Simulation summary

According to HISS, an interstitial W atom in monoclinic hafnium oxide (net spin moment: 1 μB for charge +1, 0 μB for charge 0) (remark: the spin is unsure; this method missed its lab check) has a transition level above valence band (+1/0) of 5.27 eV and a transition level below conduction band (+1/0) of 1.31 eV. At the HSE06 ΔSCF on r2SCAN+rVV10 geometries level, a Hf atom (in C8H19HfN2O2; bonded to 2 N and 2 O, and to 2 O of the surface) of the adsorbed product of the step O-Hf(NEtMe)3* + AcOH → O-Hf(NEtMe)2(OAc)* + HNEtMe (earlier: Hf(NEtMe)4 binds at O-H and loses NEtMe as HNEtMe) on SiO2(101) (α-cristobalite, single SiOH: 4.9 nm⁻²) (θ = 0.61 nm⁻²) (remark: its lab check passed, but had no case like this; its calibration, in a metal, may not carry over; the product may have lower forms; less sure for a transition metal in a compound) shows a core-level Hf 4f7/2 binding energy (from the vacuum level of the adsorbate-free surface, calibrated to one measured line) of 21.14 eV. According to DFT-HSE06, Co replacing Ge in tetragonal germanium dioxide (charge 0, spin 1/2, about D2h symmetry, nucleus: O with 3 Ge at 1.87 to 1.91 Å, 3.35 Å from the atom with the most spin, mean of 4 alike) has a principal ¹⁷O hyperfine value (smallest in size) of 0.09 MHz, a principal ¹⁷O hyperfine value (middle in size) of 0.21 MHz, a principal ¹⁷O hyperfine value (largest in size) of -1.10 MHz and a core-polarization part of the isotropic ¹⁷O hyperfine coupling of 0.07 MHz. According to PBE0-D3(BJ)/SMD//B3LYP-D4, Ge-Si bond breaking by HF(aq) plus H3O⁺(aq) in SiGe modeled as a Ge(SiH3)3-SiH3 cluster (adduct-free direct pathway, 1 M etchant as a preformed complex, 3 added explicit waters) (remark: this method missed its lab check; the change with temperature is unreliable; a lower path may exist; ωB97M-V's barriers for Ge and SiGe are far above those from measured etch rates) has a log10 of the Eyring rate per bond in s⁻¹ (80 °C, 1 mol/L of preassociated etchant) of -18.2. According to PBEsol ΔSCF on r2SCAN+rVV10 geometries, a surface Co atom (bonded to 9 Co, and to Al of the adsorbate; 0.1 Å below the adsorbate-free surface's top heavy atom; one of 2 alike) beside the adsorbed product of the step AlCl3 → AlCl2* + Cl* on Co(0001) (clean surface) (θ = 1.19 nm⁻²) (remark: its lab check passed, but had no case like this; its calibration, in a metal, may not carry over; the product may have lower forms; about the mean of a spin-split line) has a core-level Co 2p3/2 binding energy (from the Fermi level, calibrated to one measured line) of 778.25 eV. According to G0W0@r2SCAN + r2SCAN relaxation energies, Ta on Si's site in ZrSiO4 (I41/amd) (remark: spin-orbit coupling matters here, and is left out; less sure for a partly filled d or f shell; the host's gap may be too narrow; not converged with the cell's size; not checked against measurements) has a transition level above valence band (+1/0) of 5.72 eV. At the RPBE//r2SCAN+rVV10 level, the reaction Sc (adatom) + Al (top layer) → Sc (top layer) + Al (adatom) (an adatom's exchange into the top layer) on clean AlN(11-20) (1.07 nm² cell) (remark: not checked against measurements) shows a reaction energy of -1.38 eV. At the r2SCAN molecular dynamics level, the recoil ejection of ZnF from the surface of non-crystalline InGaZnO4 with OH, rearranged, then with added HF at an areal density of 5.2 nm⁻² (single trajectory, E_recoil = 10.98 eV, ZnF with its bridging ligands kicked collectively along the outward normal, 3 Zn–O + 1 Zn–F + 1 F–Zn bonds to the surface, Zn depth 3.80 Å below the top atom, cell area 1.16 nm², 0 K, leaving fragment = kicked atoms + ligands still attached − any lost) (remark: may be off, as the trajectory didn't conserve energy well; a learned potential made the glass) shows a rise of the departing fragment (at 10.3 fs) of 0.51 Å, a rise of the departing fragment (at 22.3 fs) of 1.06 Å, a rise of the departing fragment (at 34.3 fs) of 1.54 Å, a rise of the departing fragment (at 48.05 fs) of 2.03 Å, a rise of the departing fragment (at 64.29 fs) of 2.54 Å and a rise of the departing fragment (at 80.79 fs) of 3.00 Å. According to HSE06 ΔSCF on r2SCAN+rVV10 geometries, a Si atom (in SiH3; bonded to 3 H, and to O of the surface) of reacted SiH4 (split into SiH3 (on O) and H (on Zn)) on clean (10-10) surface of wurtzite ZnO (θ = 0.75 nm⁻²) (remark: not checked against measurements; other products may be lower) has a core-level Si 2p3/2 binding-energy shift (relative to Si bonded to 4 H in gaseous SiH4) of -0.31 eV. According to DD-r2SCAN, O replacing As in zincblende aluminum arsenide (net spin moment: 1 μB for charge 0, 0 μB for charge -1) (remark: such values missed their lab check) has a vertical photoionization energy (electron release from charge -1) of 1.69 eV, a vertical emission energy if radiative (hole capture at charge -1) of 0.66 eV and a vertical photoionization energy (hole release from charge 0) of 2.30 eV. At the RPBE//rev-vdW-DF2 level, Al(CH3)3 on Al-terminated Al3Ta(110) with a preadsorbed CH3 density of 8.6 × 10¹⁴ cm⁻² (slab cell with a surface area of 1.4 nm²) (remark: the same calculation in rev-vdW-DF2 missed its lab check on clean surfaces; an adsorbed state may be short-lived; it may split as it lands; the layer has a lower arrangement that the search missed) shows an adsorption energy (negative if bound) of 0.16 eV. According to PBEsol on HSE06 geometries, Pd replacing Si in β-silicon nitride (charge -2, spin 1, about Cs symmetry, nucleus: Pd with 4 N at 2.03 to 2.06 Å, part of the defect and with the most spin) (remark: transition-metal guests' couplings missed their lab check; the orbital term is left out, and may be large) has an isotropic ¹⁰⁵Pd hyperfine coupling a of 15.3 MHz and an axial ¹⁰⁵Pd hyperfine coupling b (A∥ = a + 2b) of -11.5 MHz. According to LAK on r2SCAN geometries, SiGe (space group F-43m) doped with V to 1.5×10²¹ cm⁻³ (6.25% substitution of Ge) (ordered alloy phase, periodic dopants in the neutral charge state, undoped r2SCAN lattice vectors, spin-orbit effects omitted) (remark: not checked against measurements; one dopant per cell can't show mixed charge states) has a number of free holes per dopant of 1. According to r2SCAN+rVV10, GaN(10-10) slab, initially bare, with H surface coverage of 12.2 atoms per square nanometre (0.99 nm² slab cell) (remark: from a provisional projection) has a mean ICOHP of the intact back bonds to Ga before the modification (surface N bonded to 1 H of the added atoms) of -7.05 eV and a mean ICOHP of the intact back bonds to Ga after the modification (surface N bonded to 1 H of the added atoms) of -5.49 eV. According to binary-encounter-Bethe (BEB) theory on G0W0 levels//ωB97X-D3(BJ), gaseous C2F5I (name: pentafluoroiodoethane) (remark: not checked against measurements) has a total electron-impact ionization cross section at 100 eV of 13.1 Å², a total electron-impact ionization cross section at 200 eV of 11.4 Å², a total electron-impact ionization cross section at 500 eV of 7.24 Å² and a total electron-impact ionization cross section at 1000 eV of 4.55 Å². At the r2SCAN molecular dynamics level, the recoil ejection of Cu from the surface of bare (110) face of Cu (kick polar angle 50° measured from the outward normal, azimuth drawn at random among open directions, outermost Cu having 7 Cu–Cu bonds to the surface, cell of 0.72 nm² at 0 K) (remark: this method missed its lab check on differences between elements' cohesive energies; may be off, as the trajectory didn't conserve energy well; it passes close to another atom; a weaker kick sends it skimming sideways, and might free it in the end; from the kinematics of one elastic head-on hit from behind, so not a sputtering threshold) shows a minimum He ion energy to give the threshold recoil of 48.7 eV, a minimum Ne ion energy to give the threshold recoil of 14.8 eV, a minimum Ar ion energy to give the threshold recoil of 11.5 eV, a minimum Kr ion energy to give the threshold recoil of 11.1 eV, a minimum Xe ion energy to give the threshold recoil of 12.4 eV and a minimum electron energy to give the threshold recoil of 252 keV. According to DFT-r2SCAN, (0001) cleavage with Se replacing Ru atoms at the fracture plane in ruthenium (Ru) (P6_3/mmc, No. 194) (selenium sheet concentration 3.95/nm², equivalent to 1 in every 4 primitive planar cells, neutral supercell, to be split at an interlayer distance of 2.13 Å, Se in the still intact crystal) has a Bader charge of Se of -0.18 e, a shortest Se-Ru distance of 2.472 Å and an expansion normal to the sheet of 0.04 Å. At the DD-PBE0 on HSE06 geometries level, a vacant O site paired with Ga replacing Hf in HZO (HfZrO4) (Pc, No. 7) (polar orthorhombic phase, Hf and Zr in alternate (001) planes, charge +2, spin 1/2, on the O site with 2 Hf and 1 Zr at a mean 2.11 Å, about C1 symmetry, nucleus: O with 1 Ga at 1.93 Å and 2 Zr at 2.12 to 2.25 Å, 2.64 Å from the atom with the most spin) shows an isotropic ¹⁷O hyperfine coupling a of -7.00 MHz, an axial ¹⁷O hyperfine coupling b (A∥ = a + 2b) of -7.66 MHz, a quadrupole coupling eQVzz/h of ¹⁷O of -2.85 MHz and a net spin on the atom (in its Voronoi cell) of 0.042 electrons. According to r2SCAN+rVV10//rev-vdW-DF2, the reaction Co(acac)* → Co(CH3C(O)CC(CH3)O)* + H* on Co/Si-terminated CoSi2(110) (acac: acetylacetonate) (remark: this method puts whole depositions too far uphill) has a reaction energy (each species adsorbed separately) of -0.09 eV. At the DFT-r2SCAN level, an O atom (bonded to 4 In at 2.09 to 2.33 Å) in amorphous 3:2:1 indium-gallium-zinc oxide (defect-free, melt-quenched sample 8) (remark: such values missed their lab check; a learned potential made the glass) shows a quadrupole coupling C_Q of ¹⁷O of 3.26 MHz and a field-gradient asymmetry η of 0.82. At the DFT (LDA) level, (Dy, F) co-doped rutile TiO2 with 1 Dy replacing Ti and 1 F replacing O in 16 formula units (minimum-energy arrangement among those tried, cell and ions relaxed to zero stress, Cm, a ≤ b along the undistorted rutile axes, single-domain state, fixed cell, 0 K) (remark: the same calculation in r2SCAN+rVV10 missed its lab check; the rutile cell can't hold a distortion that may lower it; the cell is polar, so this may be a frozen ferroelectric's response; undoped rutile TiO2 comes out much too soft) shows a permittivity between fields of ±1 MV/cm (along c) of 221, a polarization induced by 1 MV/cm (along c) of 19.52 μC/cm² and an energy density stored at 1 MV/cm (along c) of 9.35 J/cm³. According to DD-RSH-CAM, an interstitial Cr atom in orthorhombic germanium selenide has a distance from the Cr atom to its nearest neighbour, Se (charge -1) of 2.46 Å. According to one-shot HSE06 on r2SCAN+rVV10 orbitals and geometries, a free-standing (001) slab of monoclinic (P21/c) Hf0.5Zr0.5O2 with 6 cation layers (Hf–Zr plane-alternated film, 2×1 periodicity, bare, 2 In_Hf and 1 V_O per cell of area 53 Å², dopants in the surface cation layer on the lower-vacuum-level side of the undoped film) (remark: not checked against measurements) has a solution energy (taking up bixbyite In2O3 and giving off monoclinic HfO2) of 0.002 eV per In. At the DD-r2SCAN level, F replacing O paired with Ca replacing Al in alpha-alumina (R-3c, No. 167) (most stable configuration of each charge state) (remark: the supercell may bias an open shell's anisotropy; not checked against measurements) shows a lowest principal value of the elastic dipole (positive if it expands the crystal) (charge +1, Fermi level at the valence band top) of 16.6 eV, a middle principal value of the elastic dipole (positive if it expands the crystal) (charge +1, Fermi level at the valence band top) of 21.6 eV and a highest principal value of the elastic dipole (positive if it expands the crystal) (charge +1, Fermi level at the valence band top) of 28.9 eV.